Calculated properties

Compound  System  Method  Remark  Enthalpy minus the summed enthalpies of the isolated reactants, all at 298 K [kJ/mol]
encounter complex in the gas-phase protolytic reaction of RhCl₂F with HF yielding RhClF₂ and HCl  triplet  r²SCAN-D4//ωB97X-D3(BJ)  not checked against measurements  -48.4
reactant complex (RC) of the protolysis Hf(CH$_3$O)$_2$Cl$_2$(g) + CH$_3$OH(g) → Hf(CH$_3$O)$_3$Cl(g) + HCl(g)  singlet state  PW6B95-D3(BJ)//ωB97X-D3(BJ)  not checked against measurements  -64.8
the reactant complex of the gas-phase oxidative addition Mo(C6H6)(CO)2 + H2O → MoH(C6H6)(OH)(CO)2  singlet  r²SCAN-D4//ωB97X-D3(BJ)  not checked against measurements  -82.8
reactant complex of the gas-phase protolysis Mo((CH3)3CN)2(N(CH3)2)2 + HCOOH → Mo((CH3)3CN)2(N(CH3)2)(HCOO) + HN(CH3)2  singlet state  PW6B95-D3(BJ)//ωB97X-D3(BJ)  not checked against measurements  -39.5
initial adduct of WCl$_5$ with Si(NH$_2$)(OSiH$_3$)$_3$ in their gas-phase reaction to form W(NHSi(OSiH$_3$)$_3$)Cl$_4$ and HCl  doublet; second reactant: a molecular model of an amino group on oxide; surface modeled: silicon oxynitride  r²SCAN-D4//ωB97X-D3(BJ)  not checked against measurements; strong spin-orbit coupling is left out  -106.9
product-side complex in the gas-phase protolytic ligand exchange Si(OCH$_3$)$_2$(OH)$_2$ + H$_2$O → Si(OCH$_3$)(OH)$_3$ + CH$_3$OH  singlet state  PBE0-D3(BJ)//ωB97X-D3(BJ)  not checked against measurements  -32.6
pre-reaction complex of the gas-phase protolysis AlH(CH$_3$)$_2$ + (CH$_3$)$_3$CNH$_2$ → Al((CH$_3$)$_3$CNH)(CH$_3$)$_2$ + H$_2$  singlet state  ωB97M-V//ωB97X-D3(BJ)  not checked against measurements  -116.0
post-reaction complex of the ligand exchange ScBr$_3$ + TiCl$_4$ → ScBr$_2$Cl + TiBrCl$_3$ in the gas phase  singlet state  PBE0-D3(BJ)//ωB97X-D3(BJ)  not checked against measurements  -80.2
pre-reaction complex for the gas-phase abstraction reaction Al(C$_2$H$_5$)$_3$ + NH$_2$ → Al(C$_2$H$_4$)(C$_2$H$_5$)$_2$ + NH$_3$  calculated as a doublet  r²SCAN-D4//ωB97X-D3(BJ)  not checked against measurements  -177.5
reactant complex of the gas-phase ligand exchange Ir(EtCp)(CO)2 + AlCl3 → IrCl(CO)2 + Al(EtCp)Cl2  singlet state  ωB97M-V//ωB97X-D3(BJ)  not checked against measurements  -139.0
entrance-channel complex of the gas-phase HfH$_3$Cl + BH$_3$ → HfH$_4$ + BH$_2$Cl exchange reaction  singlet state  ωB97M-V//ωB97X-D3(BJ)  not checked against measurements  -233.7
pre-reaction complex of the gas-phase protolysis In(CH$_3$)$_3$ + CH$_3$C(O)OH → In(CH$_3$C(O)O)(CH$_3$)$_2$ + CH$_4$  singlet state  PBE0-D3(BJ)//ωB97X-D3(BJ)  not checked against measurements  -51.9